First-principles data

CaLaPt (Pnma) / a learned potential, on a structure that the potential relaxed and DFT didn't / MLIP-relaxed volume (no DFT relaxation) 30.59 A^3/atom / E<sub>f</sub> (MLIP energy and geometry, not DFT-relaxed) -0.682 eV atom⁻¹ / ML-potential decomposition energy (negative if stable, structure relaxed by the potential and not by DFT) 73 meV per atom